{"formula": "As1 Ga1", "case": "vacancy-O pair (V_{As}–O_{As}), net spin 1 μB at charge +1 and 0 μB at charge 0, in a metastable form at charge +1", "xc": "r2SCAN + one-dimensional multiphonon theory with HSE06 coupling", "remark": "one charge is never the lowest (negative U); one vibration describes it poorly; from an extrapolated curve; such values missed their lab check badly, and real capture can be far faster", "direct multiphonon capture cross-section at 300 K (hole capture at charge 0) [cm²]": 1.3e-15}
{"formula": "HfO2 (polar orthorhombic Pca2₁) doped with Sc on 6.25% of the cation sublattice and charge-balanced by vacancies on 1.56% of O sites", "case": "(111) film at +2% biaxial strain, one quasi-random Hf30Sc2O63 cell, uniform polarization reversal with oxygen crossing the cation planes, through Pbcm", "xc": "HSE06 on r2SCAN+rVV10 geometries", "calculated band gap (at the transition state) [eV]": 5.0}
{"formula": "polar orthorhombic (Pca21) ZrO2 with Al on 3.12% of the cation sites and V on 3.12% of the cation sites", "case": "stress-free, one quasi-random Zr30AlVO64 cell, uniform polarization reversal through the tetragonal structure", "xc": "DFT (r2SCAN)", "remark": "the same calculation in r2SCAN+rVV10 missed its lab check; real films switch at far lower fields", "intrinsic coercive field from the path's steepest slope (forward) [MV/cm]": 7.3, "intrinsic coercive field from the path's steepest slope (backward) [MV/cm]": 5.6}
{"formula": "gaseous Al(N(CH3)2)2(CH3)", "case": "10 Pa in 100 Pa of N2", "xc": "unimolecular rate theory on r2SCAN-D4//PBE0-D3(BJ)", "remark": "the same calculation in ωB97M-V missed its lab check on main-group rates", "log10 of the total one-step unimolecular decomposition rate in s⁻¹ (300 °C)": -1.3, "log10 of the total one-step unimolecular decomposition rate in s⁻¹ (400 °C)": 0.9}
{"formula": "amorphous 1:2:1 indium-gallium-zinc oxide", "case": "O atom (bonded to 1 In and 2 Ga; 3.89 Å from the defect) at interstitial H (charge +1; as a hydroxyl; nearest metals Zn at 2.2 Å, Zn at 2.6 Å, Ga at 2.7 Å, Ga at 2.8 Å and In at 2.9 Å)", "xc": "HSE06 on r2SCAN geometries", "remark": "such values missed their lab check; a learned potential made the glass", "quadrupole coupling C_Q of ¹⁷O [MHz]": 6.29}
{"formula": "Si", "case": "S-As pair (S_{Si}–As_{Si}), charge 0, spin 1/2, about Cs symmetry, nucleus: S with 3 Si at 2.28 to 2.31 Å, part of the defect, 2.3 Å from the atom with the most spin", "xc": "hybrid DFT (HSE06)", "remark": "the cell is far too small for this state; the isotropic part lacks core polarization", "principal ³³S hyperfine value (smallest in size) [MHz]": 159, "principal ³³S hyperfine value (middle in size) [MHz]": 160, "principal ³³S hyperfine value (largest in size) [MHz]": 165}
{"formula": "zircon-type HfSiO4", "case": "Cu dopant on a Hf site (Cu_{Hf}), net spin 3 μB at charge 0 and 2 μB at charge -1", "xc": "hybrid DFT (HSE06)", "remark": "the same atoms are lower as another defect; the spin is unsure; such values missed their lab check", "relaxation energy (charge 0, from the geometry of charge -1) [eV]": 0.83, "Huang Rhys factor (charge 0, from the geometry of charge -1)": 21, "effective phonon energy (charge 0, along the 0/-1 configuration coordinate) [meV]": 30, "relaxation energy (charge -1, from the geometry of charge 0) [eV]": 1.26, "Huang Rhys factor (charge -1, from the geometry of charge 0)": 29, "effective phonon energy (charge -1, along the 0/-1 configuration coordinate) [meV]": 37}
{"formula": "amorphous 4:1:1 indium-gallium-zinc oxide", "case": "H atom (neighbours In at 1.86 Å (which has 5 O), In at 1.89 Å (5 O); nearest O at 2.33 and 2.45 Å) at an O vacancy with one H 4.1 Å away (charge -1; as H on metal; the missing O was bonded to 3 In and 1 Ga; the metals nearest to the vacant site are In at 1.6 Å, In at 1.7 Å, In at 2.5 Å, In at 3.3 Å and In at 3.4 Å)", "xc": "DFT (r2SCAN)", "remark": "such values missed their lab check, which had only other elements; a learned potential made the glass; it may ionize in a larger cell; metals trap two of the electrons, and in HSE06 such forms are almost never as stable as charge +1", "quadrupole coupling C_Q of ²H [MHz]": 0.051, "field-gradient asymmetry η": 0.57}
{"formula": "diffusion of the pair of substitutional Cu and a vacancy on Si sites along the Σ11 (113)[1-10] symmetric tilt grain boundary in fluorite NiSi2", "xc": "DFT (PBEsol)", "remark": "not checked against measurements", "migration barrier (along [1-10]) [eV]": 1.23, "migration barrier (along [33-2]) [eV]": 1.86, "migration barrier in the easiest direction minus the bulk's [eV]": -0.34, "migration barrier in the easiest direction minus the bulk's, plus the segregation energy [eV]": -0.12}
{"formula": "aqueous Si–N bond breaking in Si(NHSiH3)(NH2)2–NHSiH3 (model cluster for silicon nitride) by the HO2⁻ ion without breaking its O–O bond", "case": "3 further explicit waters, etchant at 1 mol/L, associative path", "xc": "ωB97M-V/SMD//B3LYP-D4", "remark": "this method missed its lab check", "Gibbs energy of the reactant complex relative to the separated reactants (25 °C) [kJ/mol]": 22.2, "Gibbs energy of the intermediate relative to the separated reactants (adduct, 25 °C) [kJ/mol]": 39.1, "Gibbs energy of the second transition state relative to the separated reactants (Si-N breaks and H transfer, 25 °C) [kJ/mol]": 57.1, "Gibbs energy of the product complex relative to the separated reactants (25 °C) [kJ/mol]": -18.2}
{"formula": "hydroxylated α-Al2O3(0001), with 15.3 bridging OH per nm²", "case": "band of the O-H stretch of hydrogen-bonded OH bonded to two Al and Hf (2 modes per cell) at the reacting site before the step O-H* + O-Hf(OH)3* → (O)2Hf(OH)2* + H2O (earlier: HfCl4 binds at O-H and loses Cl as HCl, then H2O replaces the grafted group's Cl with OH, releasing HCl (three times)), 1.4 nm² cell", "xc": "rev-vdW-DF2", "remark": "such values missed their lab check in r2SCAN+rVV10", "harmonic wavenumber (intensity-weighted mean) [cm-1]": 3274}
{"formula": "Al1 N1", "case": "vacancy-Si pair (V_{N}–Si_{Al}), net spin 1 μB at charge +3 and 0 μB at charge +2, in a metastable form at charge +3", "xc": "HISS", "remark": "one charge is never the lowest (negative U); the pair isn't bound at some charges; such barriers missed their lab check, and real ones can be far lower", "classical capture barrier from the configuration-coordinate curves (hole capture at charge +2) [eV]": 0.02, "Marcus capture barrier (hole capture at charge +2) [eV]": 0.02}
{"formula": "layered hexagonal (held flat) AlN with Mg on 8.33% of the cation sites and Si on 8.33% of the cation sites", "case": "clamped to the wurtzite phase's (0001) plane at +1% biaxial strain, one quasi-random Al40Mg4Si4N48 cell", "xc": "r2SCAN+rVV10", "effective coordination number of N": 3.7, "mean bond length of N [Å]": 1.845}
{"formula": "gaseous SbH2(OSiMe3)", "case": "name: dihydrido(trimethylsiloxo)antimony", "xc": "ωB97M-V without VV10//ωB97X-D3(BJ)", "remark": "not checked against measurements", "mean static electronic polarizability [Å³]": 15.8}
{"formula": "fluorinated rutile SnO2(110) (9.3 F/nm²)", "case": "reaction Sn* + 4 F* + NH3(g) → Sn vacancy + SnF4(NH3)(g) at a top Sn atom (originally bonded to 5 O and 1 F), 1.29 nm² cell", "xc": "RPBE//r2SCAN+rVV10", "remark": "not checked against measurements; sensitive to the slab's thickness", "overall reaction energy per atom removed [eV]": 1.74}
{"formula": "In diffusion along the Σ7 (21-30)[0001] symmetric tilt grain boundary in hcp Ru", "xc": "DFT (PBEsol)", "remark": "the same calculation in r2SCAN missed its lab check", "migration barrier of the pair of substitutional In and a vacancy on Ru sites (along [0001]) [eV]": 2.74, "migration barrier of the In interstitial or interstitialcy (along [0001]) [eV]": 3.46}